Q: What does PET-OMat-S (machine-learned potential) give for GaTa4SiN2 [P-6m2]?
A: The bulk modulus is 214 GPa.

Q: What does DFT (PBEsol) give for Au2HfMg [Fm-3m]?
A: The bulk modulus is 137 GPa.